Relaxed structures from a DFT study of F on O's site next to F on O's site in GeO2 (P3121)

They can include metastable forms, forms that only their symmetry keeps from distorting, and reference structures, such as a clean host or a free molecule. Many lattices were held, and may come from another functional. Learned potentials proposed many of the starting structures, and made any amorphous part.

A supercell with the defect (2 F, 42 Ge and 82 O atoms, charge -1, net moment 1 μB), relaxed in HSE06:
126
Lattice="-2.4936 4.3191 -11.3491 12.4682 -4.3191 0 -9.9746 -8.6383 0" pbc="T T T"
Ge -6.08 -1.959 -11.333
Ge -1.123 -1.922 -11.348
Ge 1.357 2.399 -11.296
Ge 1.067 -6.593 -10.965
O 8.047 -0.525 -10.909
O -1.746 -0.374 -10.852
O -9.174 -4.705 -10.787
O -4.26 -4.717 -10.846
O 3.261 -0.45 -10.828
O -6.722 -0.43 -10.824
O 0.636 -4.846 -10.685
F -0.398 -7.213 -10.069
O -3.739 -7.296 -9.995
O 3.695 -3.068 -9.996
O -6.244 -3.015 -9.964
O -3.773 1.279 -9.963
O 1.244 1.275 -9.965
O -1.292 -2.921 -9.94
Ge 4.732 -4.353 -9.455
Ge -5.221 -4.323 -9.451
Ge -10.29 -4.18 -9.466
Ge -2.72 -0.005 -9.45
Ge 2.277 -0.011 -9.458
Ge 7.219 0.006 -9.48
Ge -0.339 -4.275 -9.384
O -3.749 -1.317 -8.953
O -1.182 2.936 -8.996
O 3.738 -5.676 -8.945
O -6.226 -5.641 -8.942
O 1.244 -1.301 -8.928
O 6.16 -1.267 -8.925
O -1.527 -5.339 -8.675
O -1.824 -8.212 -8.068
O -9.151 -3.992 -8.053
O -4.258 -3.893 -8.065
O 5.711 -3.891 -8.088
O -1.755 0.38 -8.056
O 3.279 0.397 -8.087
O 0.706 -3.868 -8.032
Ge 3.875 -6.756 -7.569
Ge -6.097 -6.697 -7.565
Ge -1.18 -6.662 -7.604
Ge -3.608 -2.362 -7.567
Ge 6.328 -2.348 -7.574
Ge -1.106 1.941 -7.596
Ge 1.359 -2.349 -7.544
O 0.508 -6.842 -7.18
O -6.934 -2.571 -7.06
O 7.972 -2.595 -7.069
O -4.46 -6.925 -7.03
O -1.974 -2.588 -7.029
O 3.003 -2.58 -7.028
O 0.503 1.639 -6.997
O 0.504 -10.357 -6.229
O 3.002 -6.055 -6.221
O -6.964 -6.038 -6.209
O -4.454 -1.681 -6.199
O 0.523 -1.676 -6.168
O 5.497 -1.718 -6.174
O -1.924 -6.192 -6.086
Ge 1.344 -6.279 -5.75
Ge -8.605 -6.271 -5.682
Ge -3.591 -6.306 -5.653
Ge 6.37 -6.233 -5.692
Ge 8.847 -1.967 -5.698
Ge -1.118 -1.932 -5.661
Ge 3.855 -1.935 -5.654
O 3.267 -9.042 -5.171
O -4.144 -4.718 -5.195
O 0.758 -4.748 -5.163
O 5.733 -4.713 -5.151
O -1.758 -9.083 -5.147
O -1.736 -0.404 -5.125
O 3.258 -0.395 -5.116
O 1.175 -7.381 -4.405
O -3.781 -7.359 -4.271
O -8.716 -7.297 -4.274
O -6.223 -3.008 -4.338
O -1.244 -3.016 -4.301
O 3.709 -3.009 -4.288
O 8.679 -3.045 -4.336
Ge -5.178 -4.302 -3.861
Ge -2.733 -8.659 -3.772
Ge 2.222 -8.648 -3.832
Ge -0.221 -4.323 -3.789
Ge 4.728 -4.32 -3.782
Ge 9.72 -4.313 -3.766
Ge 2.256 0.028 -3.751
O -6.146 -5.679 -3.425
O 1.239 -9.982 -3.327
O 3.706 -5.629 -3.281
O 8.713 -5.644 -3.264
O -1.262 -5.604 -3.247
O 1.243 -1.277 -3.232
O 6.2 -1.304 -3.236
O -6.718 -8.185 -2.379
O -1.722 -8.226 -2.418
O 3.179 -8.207 -2.445
O -4.252 -3.932 -2.436
O 0.782 -3.897 -2.428
O 5.718 -3.921 -2.408
O 10.676 -3.885 -2.386
Ge -5.972 -6.674 -2.019
Ge 1.388 -10.988 -1.896
Ge -1.111 -6.688 -1.892
Ge 3.833 -6.699 -1.907
Ge -3.625 -2.4 -1.899
Ge 1.369 -2.359 -1.867
Ge 6.33 -2.386 -1.872
O -4.391 -6.958 -1.382
O 0.536 -6.895 -1.385
O 5.477 -6.936 -1.401
O -1.993 -2.696 -1.386
O 7.972 -2.627 -1.375
O 2.988 -11.234 -1.316
O 2.999 -2.587 -1.329
F -6.753 -5.768 -0.769
O 0.449 -10.233 -0.629
O -4.474 -10.386 -0.492
O 7.973 -6.097 -0.53
O -1.948 -6.04 -0.505
O 3.015 -6.034 -0.52
O 0.461 -1.713 -0.529
Ge -1.133 -10.567 -0.033
Ge 6.331 -6.317 -0.013
Ge -1.168 -2.008 -0.01
